Simulation summary

Formula	Space group	Theory	Calculated band gap [eV]	experiment
AcNaS2	R-3m	HSE06 hybrid DFT	3.65	-
LiTcN2	P63/mmc	HSE06 hybrid DFT	0.70	-
HgTlLiTe2	I-4m2	HSE06 hybrid DFT	1.20	-
CdIn2Te4 (cadmium indium telluride)	I4/m	HSE06 hybrid DFT	1.17	CdIn2Te4 (I-4): band gap 1.15 eV (293 K, indirect, unpolarized, optical absorption)
Cs2BrClF8	Immm	HSE06 hybrid DFT	5.21	-
KScMo2O8 (potassium scandium double molybdate)	P-3m1	DD-r2SCANH with spin-orbit coupling	6.88	-
SrSbSe2F	P21/c	HSE06 hybrid DFT	1.27	-
Zn3MgLiP3	Cm	HSE06 hybrid DFT	1.87	-
PtLa	Pnma	r2SCAN meta-GGA	0.00	PtLa (Cmcm): band gap 0 eV (a metal, no gap)
PdMgNaH6	F-43m	r2SCAN meta-GGA	0.00	-
Lu4N2Se3	C2/m	HSE06 hybrid DFT	2.28	-
WIn6O12	R-3	HSE06 hybrid DFT	3.70	-
Y2SrSi3O10	P4/mmm	HSE06 hybrid DFT	4.70	-
ZnNa2GeO4	Pc	HSE06 hybrid DFT	4.60	-
HgWO4 (mercuric tungstate)	I41/amd	HSE06 hybrid DFT	4.32	-
Y3LiSiSe6S	P21	HSE06 hybrid DFT	2.85	-